interstitial O in amorphous In-Zn oxide (In:Zn = 2:1) (charge -2, as an oxide ion, with O bonded to Zn at 1.91 Å, In at 2.12 Å, In at 2.13 Å, In at 2.30 Å) was studied in r²SCAN (remark: a learned potential made the glass), where its highest harmonic wavenumber of the defect's atoms, with the host held equals 646 cm-1 and its Bader charge of that O equals -1.28 e.
Within ωB97X-D3(BJ), the gas-phase reaction HF + cyclo[OSiH2OSiH2] → HOSiH2OSiH2F (second reactant: a molecular model of a siloxane ring of two Si; surface modeled: silica) is found to have a Hirshfeld charge on the Si at the reaction site in the product of 0.50 e.
an isolated pair of neutral Be and Nb atoms (lowest electronic state found, head-on collision, by centre-of-mass energy) was studied in scalar-relativistic CCSD(T) (remark: not checked against measurements), where its distance of closest approach (at 1 eV) equals 1.762 Å, its distance of closest approach (at 3 eV) equals 1.559 Å, its distance of closest approach (at 10 eV) equals 1.268 Å, its distance of closest approach (at 30 eV) equals 1.019 Å, its distance of closest approach (at 100 eV) equals 0.766 Å and its distance of closest approach (at 300 eV) equals 0.544 Å.
Phenylphosphonic acid adsorbed on amorphous Al2O3 with 7.2 OH/nm² (cell footprint 1.11 nm²) was studied in transition-state theory on rev-vdW-DF2//r2SCAN+rVV10 (remark: not checked against measurements; includes a surface proton's move; one patch of a glass that a learned potential made; the slab has a lower form), where its Arrhenius activation energy of molecular desorption (250 °C) equals 2.30 eV, its log10 of the rate constant of molecular desorption in s⁻¹ (150 °C) equals -6.8, its log10 of the rate constant of molecular desorption in s⁻¹ (250 °C) equals -1.6, its log10 of the rate constant of molecular desorption in s⁻¹ (350 °C) equals 2.0 and its log10 of the rate constant of molecular desorption in s⁻¹ (450 °C) equals 4.5.
Within r2SCAN+rVV10, the reaction O(surface) + 2 HF(g) → 2 F(surface) + H2O(g) on restructured pre-fluorinated m-HfO2(-111) carrying F, after O-to-F exchange of 2.3 O nm⁻² at 2 F per O removed (simulation cell with a 1.31 nm² cross-section parallel to the surface) (remark: not checked against measurements; a rebuilt layer, which a real surface needn't reach) is found to have a mean reaction energy (from zero up to this coverage) of -1.43 eV and a mean reaction energy (from 1.5 per nm² up to this coverage) of -1.65 eV.
Within PBEsol on rescaled r2SCAN geometries, a free-standing 0.46 nm thick (111) film of TiAl (space group P4/mmm) (indices of the four-atom cell, 2 atomic layers, 300 K, current along [11-2]) (remark: not checked against measurements; a lower magnetic state may have been missed) is found to have a ballistic conductance per width of 3.95 G₀/nm, a ballistic conductance per cross-sectional area of 0.665 ×10¹⁵ S/m², a ratio to the bulk's ballistic conductance per area of 0.792, a ratio to the bulk's conductivity (at the same constant relaxation time) of 0.583 and a share of the ballistic conductance in the majority spin channel of 45 %.
SiCl4 on Si(100)-(2×1) with each dimer atom capped by a single Br (molecular adsorbate, areal density 0.85 nm⁻²) was studied in r2SCAN+rVV10, where its deformation energy of the surface equals 0.00 eV, its deformation energy of the adsorbate equals 0.00 eV, its interaction energy of the deformed adsorbate and surface equals -0.31 eV, its nonlocal dispersion term of the adsorption energy equals -0.23 eV, its zero-point energy change on adsorption equals 0.01 eV and its highest harmonic wavenumber of the adsorbate equals 615 cm-1.
Within optB88-vdW//r2SCAN+rVV10, the reaction HfCl4 → HfCl3* + Cl* at a full inhibitor layer of ethanol (bound by EtOH → C2H5O* + ½ H2; 5.7 per nm²) on bare Ru(0001) (1.57 nm² cell) (remark: not checked against measurements; a higher saddle may lie on the way; from a constrained structure, not a true saddle; the inhibitors move aside, over an unknown barrier; the top may be a constrained point on the way into the layer) is found to have a transition-state energy (relative to the separated reactants) of 0.04 eV and a shift of the transition-state energy by the inhibitor (inhibited less uninhibited surface, each at its best site) of 2.29 eV.
Within transition-state theory on optB88-vdW//r2SCAN+rVV10, the reaction [C6H4N3]* + Hf(NMe2)4 → NMe2* + [C6H4N3]Hf(NMe2)3* (Hf(NMe2)4 = tetrakis(dimethylamido)hafnium) at a full inhibitor layer of benzotriazole (bound by benzotriazole → C6H4N3* + ½ H2; 4.7 per nm²) on clean Cu(111) surface (surface cell area 1.48 nm², p = 10 Pa) (remark: not checked against measurements; a structure isn't fully relaxed; from a constrained structure, not a true saddle; the final products' energy is unknown; with estimated vibrations) is found to have a log10 of the net rate per site in s⁻¹, ignoring competing reactions (150 °C) of -59.4, a log10 of the net rate per site in s⁻¹, ignoring competing reactions (250 °C) of -49.1 and a log10 of the net rate per site in s⁻¹, ignoring competing reactions (350 °C) of -42.0.
gaseous VCl2(NHMe) (name: dichloro(methylamido)vanadium) was studied in ωB97M-V//ωB97X-D3(BJ) (remark: not checked against measurements), where its adiabatic ionization energy equals 8.33 eV.
the formation of the loosely bound complex CH2FCH2⁻ and a free H atom by DEA to C2H5F in the gas phase (parent molecule: fluoroethane) was studied in CCSD(T)//ωB97X-D3(BJ) (remark: not checked against measurements), where its thermochemical threshold energy at 0 K equals 2.47 eV.
Within transition-state theory on optB88-vdW//r2SCAN+rVV10, the reaction OH* + toluidine → C7H8N* + H2O (toluidine = p-toluidine) on amorphous SiO2 with 4.1 OH/nm² (surface cell area 1.45 nm², p = 10 Pa) (remark: r2SCAN+rVV10 missed its lab check on sticking probabilities; one patch of a glass that a learned potential made; the slab has a lower form) is found to have a Arrhenius activation energy of the reaction from the adsorbed state (250 °C) of 1.68 eV, a log10 of the rate constant of the reaction from the adsorbed state in s⁻¹ (250 °C) of -4.0, a log10 of the reverse rate constant in s⁻¹ (250 °C) of 2.1 and a log10 of the reaction probability per collision (250 °C) of -10.3.
the adsorption system BH2OC(CH3)(CHC(CH3)(O)) on nickel (111) was studied in rev-vdW-DF2, where its longest O-C bond length within the adsorbate equals 1.44 Å and its longest C-C bond length within the adsorbate equals 1.51 Å.
Within GGA-PBEsol, the Sb_Ag defect in face-centered cubic Ag (remark: this method missed its lab check) is found to have an isotropic principal value of the elastic dipole (positive if it expands the crystal) of 5.8 eV.
Within ωB97M-V/SMD//B3LYP-D4, the first transition state in the aqueous cleavage of the Si-Si bond of SiH2(OH)-Si(GeH3)3 (a cluster model of SiGe) by water (3 further explicit waters, in pure water, direct path with no adduct; at this point: Si-O forms, Si-Si breaks and 2 H transfers) is found to have a Si-Si Wiberg bond order (bond to the leaving group) of 0.48, an intrinsic atomic orbital charge on the central Si of 1.18 e, an intrinsic atomic orbital charge on the leaving Si of -0.26 e and a Si-O Wiberg bond order (forming bond) of 0.55.
An O atom (bonded to 1 In and 3 Zn; 2.90 Å from the defect) at an O vacancy (charge 0; the missing O was bonded to 2 In and 2 Zn; nearest metals Zn at 1.7 Å, In at 1.8 Å, In at 2.1 Å, Zn at 2.9 Å and Zn at 3.5 Å) in amorphous In-Zn oxide (In:Zn = 1:2) was studied in HSE06 on r2SCAN geometries (remark: such values missed their lab check; a learned potential made the glass; it may ionize in a larger cell; the sign means little, as η is near 1), where its quadrupole coupling C_Q of ¹⁷O equals -2.87 MHz.
a free-standing (010) film of 8 cation layers cut from non-polar orthorhombic (Pbcn) Hf0.5Zr0.5O2 (indexed on a 4.9 × 5.7 × 5.2 Å cell, Hf and Zr in alternate planes, bare) was studied in LDA on r2SCAN+rVV10 geometries (remark: not checked against measurements), where its surface energy (mean of both faces) equals 1.53 J/m2, its energy relative to the bulk monoclinic (P21/c) phase equals 501.8 meV per cation, its energy of the crystal that it was cut from relative to the bulk monoclinic (P21/c) phase equals 194.4 meV per cation and its magnitude of the difference between its faces' vacuum levels equals 0.42 eV.
Within LC-ωPBE-D3(BJ)/SMD//B3LYP-D4, the aqueous cleavage of the Si-O bond of Si(OSiH3)F2-OSiH3 (a cluster model of SiO2) by HF (4 further explicit waters, etchant at 1 mol/L, associative path) (remark: this method missed its lab check) is found to have a Gibbs energy of the fourth transition state relative to the separated reactants (Si-O breaks, 25 °C) of 41.0 kJ/mol and a Gibbs energy of the product complex relative to the separated reactants (25 °C) of 31.1 kJ/mol.
Within r2SCAN ΔSCF on r2SCAN+rVV10 geometries, an O atom (bonded to Al and 2 Ru of the surface; one of 3 alike) of reacted O3 (split into 3 × O (on Al and Ru)) on pristine RuAl (110) facet (θ = 1.00 nm⁻²) (remark: its lab check passed, but had no case like this; other products may be lower) is found to have a core-level O 1s binding energy (from the Fermi level, calibrated to one measured line) of 529.68 eV.
the gas-phase dissociation AlMe2(vinyl) → AlMe(vinyl) + CH3 was studied in PBE0-D3(BJ)//ωB97X-D3(BJ) (remark: not checked against measurements), where its bond dissociation energy at 0 K equals 3.41 eV.
Within ωB97M-V/SMD//B3LYP-D4, the third transition state in the aqueous cleavage of the Si-F bond of Si(OSiH3)(OH)2-F (a cluster model of fluorinated SiO2) by acid hydrolysis with H3O⁺ (3 further explicit waters, etchant at 1 mol/L, associative path; at this point: Si-F breaks and H transfer) is found to have a Si-F Wiberg bond order (bond to the leaving group) of 0.21, an intrinsic atomic orbital charge on the central Si of 1.93 e and an intrinsic atomic orbital charge on the leaving F of -0.57 e.
Ti at the metal/ceramic-type coincidence boundary joining Rh(111) to the Si-terminated (111) face of 3C-SiC (1 solute per 0.75 nm², 4:3 surface unit cell match, twist angle 30°, SiC strain 0.7% and 0.7%) was studied in r²SCAN (remark: not checked against measurements; an idealized interface, with no sites tried inside the SiC; the conductor would break within itself first), where its free-surface segregation energy from a substitutional site in bulk Rh (negative if bound) (solute on the Rh fracture surface) equals -0.43 eV.
Within HSE06 ΔSCF, an O atom (bonded to 2 Si at 1.65 to 1.66 Å with an angle of 149°; 4.1 Å from the defect's centre; 0.2 Å into the Si0.75Ge0.25 from the interface) at interstitial H (charge -1; 0.5 Å into the Si0.75Ge0.25 from the interface) in a stack of SiO2 on Si0.75Ge0.25(001) pseudomorphic to Si (remark: atoms' shifts narrowly missed their lab check; one small model of the interface; the alloy is an ordered stand-in; includes this model's interface dipole) is found to have a core-level O 1s binding-energy shift (relative to the mean line inside the amorphous SiO2 without the defect) of -1.58 eV.
Within r²SCAN, a free-standing 3.03 nm thick (111) film of IrAl (space group Pm-3m) (35 atomic layers, both faces Al-terminated, 300 K, current along [10-1], by projection on atomic spheres) is found to have a share of the ballistic conductance (layer 25 from the top, Al) of 0.2 %, a share of the ballistic conductance (layer 26 from the top, Ir) of 4.2 %, a share of the ballistic conductance (layer 27 from the top, Al) of 0.2 %, a share of the ballistic conductance (layer 28 from the top, Ir) of 4.7 %, a share of the ballistic conductance (layer 29 from the top, Al) of 0.3 % and a share of the ballistic conductance (layer 30 from the top, Ir) of 5.1 %.